Calculated properties

* Pb3CdSe2S2 [R-3m], 4 + 4 superlattice: PET-OMat-S (machine-learned potential) bulk modulus 52 GPa
* zirconium disulphide, 2D sheet, 2L, parallel, top-layer S over bottom-layer Zr: PBE+D3(BJ) unit-cell parameter a 3.639 Å, mean NN distance 2.557 Å, thickness d from the bottommost to the topmost atom 8.808 Å, centre-to-centre interlayer spacing 5.892 Å
* ordered Cd0.5Zn0.5Te [P3m1, trigonal]: MACE-MPA-0 (machine-learned potential) ΔHf -0.5 eV/atom
* YHfC4 [Pmmm, orthorhombic]: PBE average volume per atom 10 Å^3/atom
* FeCoPt3PdNi2 [Pmm2, orthorhombic], superlattice with a 1 + 1 repeat: SevenNet-0 (machine-learned potential) ΔHf 0.0 eV/atom
* TaMo [P4/nmm], 2 + 2 superlattice: EAM (force field) average volume per atom 17 Å^3/atom
* Zr2NiPtGe2 [P-4m2, tetragonal], superlattice with a 2 + 2 repeat: PBEsol average volume per atom 18 Å^3/atom
* BaNi2As2 [C2/m]: r2SCAN near-Fermi-level density of states (DOS, window half-width ≈ 0.4 eV) 0.646 states/eV per atom
* PtSeTe, 2D sheet, bilayer, one layer rotated by 180°, Te directly above Te: LDA interlayer binding energy Eb of the two sheets 0.343 J/m²
* indium sesquitelluride, 2D sheet, 2L, parallel, top-layer Te over bottom-layer In: rVV10 computed band gap Eg 0.0 eV
* PtSSe, 2D sheet: LDA (remark: doubtful) E_vac − E_VBM 6.5 eV
* molybdenum mononitride [P63/mmc, hexagonal]: r²SCAN+rVV10 near-Fermi-level density of states (DOS, window half-width ≈ 0.4 eV) 0.372 states/eV per atom
* In6PNAs4 [Pmm2], 2 + 2 superlattice: PBEsol average distance between P and its 4 nearest neighbours 2.522 Å
* BeBrCl [Pccm, orthorhombic], superlattice with a 2 + 2 repeat: LDA average volume per atom 22 Å^3/atom
* TaS2, sheet, two layers, turned 180°, S over Ta: LDA computed band gap Eg 0.0 eV
* PtPdGe2 [Pmn21, orthorhombic]: SevenNet-l3i5 (machine-learned potential) average volume per atom 17 Å^3/atom
* Sr2TiSnO6 [R-3m], 2 + 2 superlattice: PBE computed band gap Eg 2.5 eV
* gallium monoselenide, 2D sheet, two monolayers stacked with a 180° twist, selenium over hollow sites: LDA E_vac − E_VBM 5.4 eV
* PdSnTe2 [P21/m]: r²SCAN+rVV10 (remark: doubtful: it includes the strain energy of another functional's geometry) ΔHf -0.2 eV/atom
* BaCaNb2O6 [Amm2, orthorhombic]: PBEsol average volume per atom 13 Å^3/atom
* anatase TiO2 [I41/amd]: PBEsol computed band gap Eg 2.1 eV [observed: band gap 3.25 eV (anatase)]
* TiMoS4 [P-6m2]: GFN1-xTB (tight binding) (remark: doubtful: it relaxed to a cell whose proportions differ from the given one's by over 8%) polycrystalline shear modulus in the Voigt-Reuss-Hill approximation 18.54 GPa, isotropic Young's modulus in the Voigt–Reuss–Hill (VRH) scheme 49.95 GPa, elastic constant C11 138.9 GPa, elastic constant C12 49.66 GPa, elastic constant C13 15.26 GPa, elastic constant C33 80.84 GPa
* AgAuCu2Sn2 [I4mm, tetragonal], superlattice with a 1 + 1 repeat: PBEsol ΔHf -0.1 eV/atom
* PdPtAu2 [P-6m2, hexagonal], superlattice with a 4 + 4 repeat: LDA near-Fermi-level density of states (DOS, window half-width ≈ 0.4 eV) 0.641 states/eV per atom
* 4H-gold [P63/mmc, hexagonal]: TPSS (remark: doubtful) near-Fermi-level density of states (DOS, window half-width ≈ 0.4 eV) 0.283 states/eV per atom
* ordered ZnSe0.5S0.5 [P3m1, trigonal], superlattice with a 2 + 2 repeat: PET-OMat-S (machine-learned potential) average volume per atom 22 Å^3/atom
* In2AlSb3 [P3m1]: revPBE (remark: doubtful: it includes the strain energy of another functional's geometry) ΔHf -0.2 eV/atom
* TaSnSe2S2 [P2/m, monoclinic], superlattice with a 2 + 2 repeat: PBE+D3(BJ) ΔHf -0.7 eV/atom
* HfTiPd2Cd2Zn2 [Pmm2, orthorhombic], superlattice with a 1 + 1 repeat: PET-MAD-S 1.6 (machine-learned potential) (remark: doubtful) polycrystalline shear modulus in the Voigt-Reuss-Hill approximation 33.38 GPa, isotropic Young's modulus in the Voigt–Reuss–Hill (VRH) scheme 91.21 GPa, Poisson's ratio νH in the Hill approximation 0.366, polycrystalline P-wave velocity 4.031 km s⁻¹, aggregate shear-wave velocity VS 1.852 km s⁻¹, Debye temperature from elastic wave velocities 241.8 K
* PdRuCo8 [P2/c, monoclinic], superlattice with a 2 + 2 repeat: r2SCAN (remark: doubtful: it includes the strain energy of another functional's geometry) ΔHf 0.1 eV/atom
* MgNb3 [Pm-3n, cubic]: PET-MAD-S 1.6 (machine-learned potential) ΔHf 0.3 eV/atom
* CsKAl2F8 [P-4m2], 2 + 2 superlattice: r2SCAN ΔHf -3.5 eV/atom